At the DD-RSH-CAM level, Li incorporated on the Sr sublattice in B1 SrO (remark: further charges may be stable) shows a (+/0) CTL above the VBM of 1.72 eV and a (+/0) CTL below the CBM of 4.67 eV.
According to HSE, a W vacancy defect in orthorhombic Zr$_{2}$WO$_{4}$(PO$_{4}$)$_{2}$ has a (2+/+) CTL above the VBM of 1.75 eV and a (2+/+) CTL below the CBM of 3.52 eV.